Simulation summary

NaSrRhH6 in F-43m by DFT-r2SCAN => root-mean-square displacement of Na along one axis at 298 K 0.141 Å, root-mean-square displacement of Sr along one axis at 298 K 0.097 Å, root-mean-square displacement of Rh along one axis at 298 K 0.089 Å, root-mean-square displacement of H along one axis at 298 K 0.169 Å